Calculated properties

1. ordered Hf₀.₂₅Zr₀.₇₅O₂ in C2/c, monoclinic: DFT-PBE (remark: doubtful: it includes the strain energy of another functional's geometry) E − E(P-4m2 ordering) 0.518 meV/atom
2. TiSi₃O₈ in P-4m2, tetragonal, Pmm2 configuration: r²SCAN+D3(BJ)-ATM E − E(P-4m2 ordering) 0.000 meV/atom
3. ordered ZnS₀.₅Se₀.₅ in R3m, rhombohedral: PBE+D3 (remark: doubtful: it includes the strain energy of another functional's geometry) E − E(P-4m2 ordering) 3.029 meV/atom
4. ordered Ga₀.₅Al₀.₅N in R3m, rhombohedral: DFT-PBE E − E(P-4m2 ordering) 3.982 meV/atom
5. ordered AlAs₀.₅Sb₀.₅ in Ima2, orthorhombic: LAK (remark: doubtful: it includes the strain energy of another functional's geometry) E − E(P-4m2 ordering) 3.897 meV/atom
6. ordered AlP₀.₅As₀.₅ in R3m, rhombohedral: DFT-HSE06 (remark: doubtful: it includes the strain energy of another functional's geometry) E − E(P-4m2 ordering) 1.526 meV/atom
7. CuPt-ordered In₀.₅Ga₀.₅Sb: PBEsol+D3 E − E(P-4m2 ordering) 6.429 meV/atom
8. ordered Sn₀.₂₅Ge₀.₇₅ in C2/m, monoclinic: WC (remark: doubtful: it includes the strain energy of another functional's geometry) E − E(P-4m2 ordering) -5.079 meV/atom
9. ordered InSb₀.₅As₀.₅ in Ima2, orthorhombic: DFT-PBEsol E − E(P-4m2 ordering) 1.620 meV/atom
10. Mn₃Ru₃In₂C₂ in P4mm, tetragonal: DFT-PBE (remark: doubtful: it includes the strain energy of another functional's geometry) E − E(P-4m2 ordering) -11.93 meV/atom
11. CuZnO₂ in R3m, rhombohedral: DFT (LDA) (remark: doubtful: it includes the strain energy of another functional's geometry) E − E(P-4m2 ordering) -27.76 meV/atom
12. Ga₂PN in Ima2, orthorhombic, C2 configuration: DFT-PBEsol E − E(P-4m2 ordering) 18.26 meV/atom
13. ordered Hf₀.₇₅Zr₀.₂₅O₂ in C2/c, monoclinic: DFT-PBE E − E(P-4m2 ordering) -0.258 meV/atom
14. RbYCdN2 in Ima2: DFT-PBE (remark: doubtful: it includes the strain energy of another functional's geometry) E − E(P-4m2 ordering) 95.53 meV/atom
15. PbSiGe₂ in Ima2, orthorhombic, Ima2 configuration: DFT-r2SCAN (remark: doubtful: it includes the strain energy of another functional's geometry) E − E(P-4m2 ordering) 12.43 meV/atom
16. ordered Al₀.₅In₀.₅Sb in F-43m, cubic: PBE+D3 E − E(P-4m2 ordering) 7.959 meV/atom
17. ordered Ga₀.₅Al₀.₅P in R3m, rhombohedral: DFT-PBEsol E − E(P-4m2 ordering) -0.790 meV/atom
18. ordered In₀.₇₅Al₀.₂₅P in I2₁2₁2₁, orthorhombic: GFN1-xTB (tight binding) E − E(P-4m2 ordering) -19.47 meV/atom
19. Cs₂Pb₂Cl₃Br₃ in P4mm, tetragonal: r²SCAN+rVV10+SOC (remark: doubtful: it includes the strain energy of another functional's geometry) E − E(P-4m2 ordering) -0.583 meV/atom
20. ordered In₀.₅Sc₀.₅N in R3m, rhombohedral: PET-MAD-S 1.6+D3(BJ) (machine-learned potential) E − E(P-4m2 ordering) -2.965 meV/atom
21. LiAlI₄ in Pban, orthorhombic: DFT (LDA) (remark: doubtful: it includes the strain energy of another functional's geometry) E − E(P-4m2 ordering) -220.5 meV/atom
22. HfZrO4 in C2: SevenNet-l3i5 (machine-learned potential) E − E(P-4m2 ordering) -1.262 meV/atom
23. Cs₂Sn₂Cl₃Br₃ in P4mm, tetragonal: PBEsol0 (remark: doubtful: it includes the strain energy of another functional's geometry) E − E(P-4m2 ordering) -2.130 meV/atom
24. ordered Ga₀.₅Al₀.₅Sb in F-43m, cubic: DFT-PBE (remark: doubtful: it includes the strain energy of another functional's geometry) E − E(P-4m2 ordering) -0.921 meV/atom
25. Al2PSb in F-43m: DFT-PBE E − E(P-4m2 ordering) 15.27 meV/atom
26. ordered Sn₀.₁₂₅Si₀.₃₇₅Ge₀.₅ in I2₁2₁2₁, orthorhombic: MACE-MPA-0 (machine-learned potential) E − E(P-4m2 ordering) 0.962 meV/atom
27. ordered GaP₀.₅As₀.₅ in F-43m, cubic: DFT-PBE E − E(P-4m2 ordering) 1.748 meV/atom
28. ordered HgS₀.₇₅Te₀.₂₅ in I-42m, tetragonal, I-42m configuration: Stillinger-Weber (force field) E − E(P-4m2 ordering) 1.151 meV/atom